Calculated properties

[r²SCANh] sodium lithium sulfide NaLiS [F-43m, no. 216]: theoretical band gap = 4.33 eV
[r²SCAN+rVV10] lead tin sulfide PbSnS2 [Pmc2_1, no. 26]: theoretical band gap = 0.99 eV [expt.: PbSnS2 (Pnma): optical gap = 1.05 eV]
[HSEsol] CdMgSi2As4 [I-4, no. 82]: theoretical band gap = 1.80 eV
[hybrid DFT (HSE06)] rubidium sodium cadmium selenide RbNaCdSe2 [P3m1, no. 156]: theoretical band gap = 1.61 eV